Computed values

## Ru_6 adsorbed on O-for-N substituted TiN(111) (the next N layer fully replaced by O), unreacted with the surface
RPBE results
remark: the same calculation in r2SCAN+rVV10 missed its lab check; an idealized termination
energy of the heaped or upright form less the flat-lying form: -2.99 eV

## uncovered (110) face of molybdenum, Hf atom (bonded to 4 F, and to Mo of the surface) of intact adsorbed HfF4, areal coverage of 0.89 per square nanometer
PBEsol ΔSCF on r2SCAN+rVV10 geometries results
remark: its lab check passed, but had no case like this; its calibration, in a metal, may not carry over; less sure for a transition metal in a compound
EB(Hf 4f7/2) (EF = 0, calibrated to one experimental line): 15.60 eV

## a-InGaZnO4 at a low density of 5.24 g/cm³, O atom (neighbours Ga at 1.87 Å (which has 4 O), Ga at 1.89 Å (4 O), Zn at 1.96 Å (4 O)), no defects, quench #2, broadening = 1 eV, energy calibrated to expt. ZnO peak
r2SCAN with a full core hole results
remark: such values missed their lab check; a learned potential made the glass
O K-edge absorption threshold (taken at a cross-section of 0.25 Mb): 532.55 eV
intensity-weighted mean energy of the O K-edge absorption (528–548 eV): 539.05 eV
E_peak (O K-edge XAS, peak 1 of 3): 534.4 eV
absorption peak position E_peak at the O K edge (peak 2 of 3): 539.6 eV
O K-edge XAS peak energy E_peak (3rd of 3): 542.2 eV

## Zn-substituted perovskite SrTiO3 (1 Zn on Sr sites per 8 formula units), stress-free, space group Amm2, pseudocubic axes a ≤ b ≤ c
r2SCAN+rVV10 results
remark: this method missed its lab check; the cell is polar, so this may be a frozen ferroelectric's response; omits the quantum motion that keeps real SrTiO3 non-polar
soft-mode frequency (E ∥ a): 86 cm⁻¹
soft-mode frequency along the b axis: 160 cm⁻¹
soft-mode frequency along the c axis: 160 cm⁻¹
relative contribution of the soft mode to the lattice dielectric constant along a: 0.48
soft-mode fraction of the ionic dielectric constant along b: 0.13
soft-mode fraction of the ionic dielectric tensor component ε_ion,cc: 0.13

## hydrogen-transfer step N2H4* + Me-amd* → NH2NH* + HMe-amd* over Ru(10-15), HMe-amd: N,N'-dimethylacetamidine, Me-amd: N,N'-dimethylacetamidinate
rev-vdW-DF2 results
length of the breaking N-H bond in the transition state: 1.20 Å
dTS(N-H), forming bond: 1.44 Å
abs(ν_imag) at the TS, rigid slab: 583 cm⁻¹
q_ads(TS), net Bader charge: -0.62 e
ZPVE correction to the forward barrier height: -0.13 eV

## the gas-phase dissociative electron attachment e⁻ + SnMeF2 → SnMeF + F⁻
B2GP-PLYP-D3(BJ)//ωB97X-D3(BJ) results
remark: not checked against measurements
0 K thermochemical threshold energy: 0.15 eV

## amorphous In-Ga-Zn oxide (In:Ga:Zn = 1:1:2), Zn atom (bonded to 4 O; 3.69 Å from the defect) at an O vacancy (charge 0; the missing O was bonded to 2 Ga and 1 Zn; nearest metals Ga at 1.5 Å, Ga at 1.8 Å, Ga at 3.2 Å, Zn at 3.3 Å and Zn at 3.4 Å)
HSE06 on r2SCAN geometries results
remark: such values missed their lab check; a learned potential made the glass; includes a lasting rearrangement of the glass
nuclear quadrupole coupling constant C_Q of ⁶⁷Zn: -18.8 MHz

## asymmetric CSL boundary of fcc Rh with an O interstitial, Σ75, 52.2°, (3 -4 0)/(2 -11 10), site 52 of 164, sorted from most to least stable with an ML potential, 0.92 solute atoms nm⁻²
r2SCAN results
remark: not checked against measurements; the solute changed the boundary's structure
E_seg relative to the most stable site in bulk Rh (negative if bound): -0.88 eV

## the reaction Al(CH3CH(CH2)CH3)2I* → Al(CH3CH(CH2)CH3)2* + I* on Al-terminated Al3Ti(110)
rev-vdW-DF2 results
remark: this method puts whole depositions too far uphill
reaction energy with each species adsorbed separately: -0.15 eV

## short-circuited Pd(111)/Pca2_1-HfO2(001)/Pd(111) heterostructure, thickness 8 cation planes, fcc-Pd strained in plane to the ferroelectric, atomically sharp interfaces, monodomain, polarization with respect to the cubic fluorite phase
PBEsol with a finer k-mesh on r2SCAN+rVV10 geometries results
remark: the same calculation in HSE06 missed its lab check; the electrode is strained by up to 5.3%; an electrode reconstructed
φBn at the interface where P points from the electrode into the film: 2.51 eV
electron Schottky barrier height with polarization pointing toward the interface: 2.88 eV
p-type SBH (polarization away from the interface): 1.91 eV
hole injection barrier at the electrode to which the polarization points: 1.54 eV

## gas-phase reaction AsH2(OtBu) → AsH2 + OtBu
ωB97M-V//PBE0-D3(BJ) results
remark: not checked against measurements
enthalpy of bond dissociation at 298 K: 270.4 kJ/mol
ΔrG (298 K, 1 bar): 221 kJ/mol
ΔrG (500 K, 1 bar): 186 kJ/mol
ΔrG (700 K, 1 bar): 152 kJ/mol

## HF adsorbed on hydroxylated MgO(111), with 13.1 bridging OH per nm², coverage 1.09 per nm², reacted: split into F (on Mg) and OH2 (with OH from the surface, unbound), 1 F-H bond opened
ωB97M-V//r2SCAN+rVV10 results
remark: not checked against measurements; other products may be lower
energy change on reactive adsorption of the gas-phase molecule (negative if exothermic): -1.48 eV